Computed values

formula, case, theory, remark, result
"bare NiSi(010), in the setting Pnma, whose b is the shortest axis", "surface Si atom (bonded to H, 4 Ni and Si; 0.1 Å above the adsorbate-free surface's top heavy atom) beside reacted GeH4 (split into GeH3 (on Ni and Si) and H (on Si)), coverage 0.89 per nm²", r2SCAN ΔSCF on r2SCAN+rVV10 geometries, "its lab check passed, but had no case like this; the thin slab distorts; the surface is metastable, as it has a lower form; other products may be lower", "Si 2p3/2 BE (vs. EF, one-point calibration to experiment) 99.17 eV; Si 2p3/2 binding energy shift relative to the substrate peak -0.40 eV; initial-state part of BE(Si 2p3/2) − BE(substrate Si 2p3/2) -0.48 eV; Si 2p3/2 final-state shift vs. the substrate line 0.08 eV"
"SiO2 (amorphous, 4.1 surface OH per nm²)", "surface Si atom (bonded to 3 O, and to O of the adsorbate; 1.7 Å below the adsorbate-free surface's top heavy atom) beside reacted SO2 (inserted into a surface Si-O bond), coverage 0.69 per nm²", r2SCAN ΔSCF on r2SCAN+rVV10 geometries, "its lab check passed, but had no case like this; one small patch, and a learned potential made the glass; the surface is metastable, as it has a lower form; other products may be lower", Si 2p3/2 XPS peak position on a binding-energy scale zeroed at the adsorbate-free surface's vacuum level and calibrated with one measured line 109.10 eV; Si 2p3/2 binding energy shift relative to the substrate peak 0.24 eV; initial-state part of BE(Si 2p3/2) − BE(substrate Si 2p3/2) 0.12 eV; Si 2p3/2 final-state shift vs. the substrate line 0.12 eV
"bare CoSi2(111), ending in a Si-Co-Si trilayer", "surface Si atom (bonded to H, 3 Co and 3 Si, and to Si of the adsorbate; 0.1 Å below the adsorbate-free surface's top heavy atom) beside reacted SiHCl3 (split into Cl2Si (on Co and Si), H (on Si) and Cl (on Co and Si)), coverage 0.91 per nm²", r2SCAN ΔSCF on r2SCAN+rVV10 geometries, "its lab check passed, but had no case like this; other products may be lower", "Si 2p3/2 BE (vs. EF, one-point calibration to experiment) 99.44 eV; Si 2p3/2 binding energy shift relative to the substrate peak 0.05 eV; initial-state part of BE(Si 2p3/2) − BE(substrate Si 2p3/2) -0.01 eV; Si 2p3/2 final-state shift vs. the substrate line 0.06 eV"
Si(100)-(2×1) with one OH and one H coadsorbed on each dimer in a non-alternating arrangement along the row, "surface Si atom (bonded to 3 Si, and to N of the adsorbate; 2.8 Å below the adsorbate-free surface's top heavy atom) beside reacted NF3 (split into N (on Si) and 3 × F (on Si)), coverage 0.85 per nm²", PBEsol ΔSCF on r2SCAN+rVV10 geometries, other products may be lower, Si 2p3/2 XPS peak position on a binding-energy scale zeroed at the adsorbate-free surface's vacuum level and calibrated with one measured line 104.32 eV; Si 2p3/2 binding energy shift relative to the substrate peak 0.61 eV
"HfO2(-111) (monoclinic, hydroxylated, 2.3 terminal OH nm⁻² + 2.3 bridging OH nm⁻²)", "Si atom (bonded to N and 3 C; one of 2 alike) of intact adsorbed SiMe3(NHSiMe3), coverage 0.76 per nm²", r2SCAN ΔSCF on r2SCAN+rVV10 geometries, "its lab check passed, but had no case like this", Si 2p3/2 XPS peak position on a binding-energy scale zeroed at the adsorbate-free surface's vacuum level and calibrated with one measured line 105.85 eV
Si0.5Ge0.5(100)(2×1) surface with one hydrogen atom bonded to each end of every dimer, "surface Si atom (bonded to 3 Ge, and to Hf of the adsorbate; level with the adsorbate-free surface's top heavy atom) beside the adsorbed product of the step Si-H* + HfCl4 → Si-HfCl3* + HCl, coverage 0.82 per nm²", HSE06 ΔSCF on r2SCAN+rVV10 geometries, "its lab check passed, but had no case like this; one random arrangement of the alloy; the product may have lower forms", Si 2p3/2 XPS peak position on a binding-energy scale zeroed at the adsorbate-free surface's vacuum level and calibrated with one measured line 103.74 eV; Si 2p3/2 binding energy shift relative to the substrate peak -0.26 eV
bare β-Si3N4 (0001) surface, "Si atom (in Cl3Si; bonded to 3 Cl, and to N of the surface) of reacted SiCl4 (split into Cl3Si (on N and Si) and Cl (on Si)), coverage 0.67 per nm²", r2SCAN ΔSCF on r2SCAN+rVV10 geometries, "its lab check passed, but had no case like this; the surface is metastable, as it has a lower form; other products may be lower", Si 2p3/2 XPS peak position on a binding-energy scale zeroed at the adsorbate-free surface's vacuum level and calibrated with one measured line 109.27 eV; Si 2p3/2 binding energy shift relative to the substrate peak 2.46 eV; initial-state part of BE(Si 2p3/2) − BE(substrate Si 2p3/2) 2.42 eV; Si 2p3/2 final-state shift vs. the substrate line 0.04 eV
clean C54-TiSi2(001) slab, "surface Si atom (bonded to Si and 4 Ti, and to Al of the adsorbate; 0.2 Å below the adsorbate-free surface's top heavy atom) beside reacted AlCl3 (inserted into a surface bond), coverage 0.64 per nm²", r2SCAN ΔSCF on r2SCAN+rVV10 geometries, "its lab check passed, but had no case like this; the thin slab distorts; the surface is metastable, as it has a lower form; other products may be lower", "Si 2p3/2 BE (vs. EF, one-point calibration to experiment) 98.94 eV; Si 2p3/2 binding energy shift relative to the substrate peak -0.04 eV; initial-state part of BE(Si 2p3/2) − BE(substrate Si 2p3/2) 0.08 eV; Si 2p3/2 final-state shift vs. the substrate line -0.12 eV"